Computed values

According to RPBE//r²SCAN+rVV10, the etch step HF(g) → F (on 1 Ga) + H (on 1 As) (HF splitting its H-F bond, starting over Ga and As) on clean GaAs(110) surface (in-plane cell area of 1.35 nm²) (remark: not checked against measurements) has an E_a (from the adsorbed state) of 0.36 eV, an energy of the transition state with respect to the infinitely separated reactants of 0.14 eV and a back-reaction barrier of 0.45 eV.
At the r²SCAN on rescaled PBEsol geometries level, a free-standing 1.27 nm diameter [100] nanowire of cubic cobalt aluminide (No. 221) (modeled as a periodic Al₁₆Co₁₆ cell of 32 atoms) (remark: another spin state competes) shows a N(E_F) of 0.362 states/(eV atom).
At the r²SCAN+rVV10 level, tetrakis(tert-butoxo)hafnium adsorbed on a full inhibitor layer of butanethiol (bound by BuSH → C4H9S* + ½ H2; 5.7 per nm²) on clean (0001) facet of Ru (supercell area of 1.57 nm²) (remark: not checked against measurements) shows an adsorption energy for molecular (undissociated) adsorption, negative if favorable of -0.78 eV.
According to r²SCAN+rVV10, a cluster of 4 Al atoms on a 4H-SiC(0001) surface whose top-layer Si atoms are each terminated by a single H (most stable three-dimensional or standing geometry) has a shortest Al-Al distance in the cluster of 2.51 Å, a distance to the nearest surface H atom of 1.94 Å, a net atomic charge summed over the cluster, Bader method of 0.15 e, a cluster net spin magnetic moment from Hirshfeld analysis of 0.0 μ_B and an E_adh, frozen free-cluster reference (positive = bound) of 0.38 eV.
According to binary-encounter-Bethe (BEB) theory on Hartree-Fock orbitals with an ωB97M-V threshold, gaseous BH3(NH3) (name: amminetrihydridoboron) (remark: not checked against measurements) has a total EI cross section (100 eV) of 6.25 Å², a total EI cross section (200 eV) of 4.83 Å², a total EI cross section (500 eV) of 2.78 Å² and a total EI cross section (1000 eV) of 1.68 Å².
According to r²SCAN-D4//ωB97X-D3(BJ), the reaction ZnCl₂(NH₃)(g) + e⁻ → ZnCl(NH₃)(g) + Cl⁻(g) (remark: not checked against measurements) has a thermochemical onset at 0 K of 1.04 eV.
At the RPBE on rev-vdW-DF2 geometries level, single K atom on free-standing ML 1H-TaS₂ with one empty S column (remark: not checked against measurements) shows a penetration barrier through the sheet from the landing site of 4.60 eV.
At the PBEsol level, a Cu_Ni center in orthorhombic dinickel silicide (No. 62) (Ni 4c site with nearest-neighbor Si at 2.29 Å) (remark: not checked against measurements) shows an E_f − E_f,min for Cu sites, Ni-rich limit bounded by zero native defect formation energy of 1.11 eV, an E_f − E_f,min for Cu sites, Si-rich limit bounded by zero native defect formation energy of 0.13 eV and a formation energy relative to the most stable Cu site, at the midpoint of the chemical potential range of 0.13 eV.
According to r²SCAN on r²SCAN+rVV10 geometries, a Si atom (bonded to N and 3 C) of intact adsorbed trimethyl(pyrrolidino)silane on clean TiN(100) (adsorbate coverage of 0.86 per nm²) (remark: the hole is probably overscreened in this small cell) has a Si Bader charge (core-hole state, incl. hole charge) of 2.03 e and an increase in the adsorbate's Bader electron population with the core hole (an overestimate of the charge transfer) of 0.52.
At the transition-state theory on ωB97M-V//r²SCAN+rVV10 level, (tert-butyl)phosphine adsorbed on methylated amorphous SiO₂ with 2.8 × 10¹⁴ Si-CH₃/cm² and 1.4 × 10¹⁴ OH/cm² (SiOCH model) (10 Pa gas pressure, 1.45 nm² cell) (remark: not checked against measurements; one patch of a glass that a learned potential made; the slab may have a lower form) shows a lg θ_eq for molecular adsorption at 250 °C, with no reactions considered of -6.9.
At the r2SCAN level, an O atom (bonded to 2 In, 1 Ga and 1 Zn; 3.38 Å from the defect) at interstitial H (charge -1; as a hydroxyl; nearest metals Ga at 2.3 Å, Zn at 2.5 Å, In at 2.7 Å, In at 2.8 Å and Zn at 2.8 Å) in amorphous In-Ga-Zn oxide (In:Ga:Zn = 2:1:1) (remark: such values missed their lab check; a learned potential made the glass; it may ionize in a larger cell; metals trap two of the electrons, and in HSE06 such forms are almost never as stable as charge +1; includes a lasting rearrangement of the glass) shows an electric quadrupole coupling constant C_Q of the O-17 nucleus of -3.51 MHz and a quadrupolar asymmetry parameter η_Q of 0.38.
At the rev-vdW-DF2//r²SCAN+rVV10 level, the etch step HF(g) → F (on 1 Ti) + H (on 1 O) (HF splitting its H-F bond, starting over Ti and O) on hydroxylated anatase TiO₂(001) with 4.7 μ1-OH per nm² (cell area 1.28 nm²) (remark: not checked against measurements) shows an E_a from the adsorbed state of 0.16 eV, an E_TS − E_separated reactants of -0.12 eV and a transition-state energy relative to the final state, E_TS − E_FS of 0.32 eV.
At the HSE06 + Boltzmann transport with a constant mean free path level, SrAuIn (Pnma) (r2SCAN structure, axes b < a < c) (remark: the same calculation in r2SCAN missed its lab check; the mean Hall coefficient's sign depends on the scattering that is assumed) shows a 295 K ordinary Hall coeff. (low field, B along a, − for electrons, + for holes) of -1.59 ×10⁻¹⁰ m³/C, a weak-field ordinary Hall coefficient at 295 K with the magnetic field along the b axis of -1.89 ×10⁻¹⁰ m³/C, a low-field ordinary Hall coefficient R_H at 295 K for B ∥ c of 0.496 ×10⁻¹⁰ m³/C and a directional mean of the ordinary Hall coefficient for ω_cτ ≪ 1 at 295 K (R_H < 0 for electrons) of -0.995 ×10⁻¹⁰ m³/C.
According to rev-vdW-DF2//r²SCAN+rVV10, the reaction N-H* + Ru(dmbd)(CO)3 → N-Ru(CO)3(dmbd·H)* (Ru(dmbd)(CO)3 = tricarbonyl(2,3-dimethylbutadiene)ruthenium) on AlN(0001) surface terminated by NH₂ on three quarters of the top Al and by NH₃ on the remaining quarter (supercell area of 1.00 nm²) (remark: not checked against measurements; includes a surface proton's move; the polar slab has an unscreened field) has an adsorbed-product state energy with respect to the isolated reactants of 1.90 eV.
According to LDA, the ferroelectric orthorhombic phase of HfO₂ with 12.5% Ce on cation sites, the dopants filling neighbouring cation layers perpendicular to [010] one after another (Hf₂₈Ce₄O₆₄ supercell, cell shape and volume relaxed to zero stress) has a ⟨ε^S⟩, static relative permittivity of 24.5, a clamped static relative permittivity along a (long axis) of 21.1, a low-frequency dielectric constant along [010], clamped cell of 25.9 and a static dielectric tensor component ε_33 at fixed strain, with 3 along the polar axis c of 26.4.
According to HSE06 on r²SCAN geometries, an In atom (bonded to 6 O at 2.14 to 2.44 Å) in amorphous indium zinc oxide with an atomic In:Zn ratio of 1:1 (quenched structure 2, no defects) (remark: such values missed their lab check, which had only other elements; a learned potential made the glass; the sign means little, as η is near 1) has a ¹¹⁵In C_Q of -197 MHz.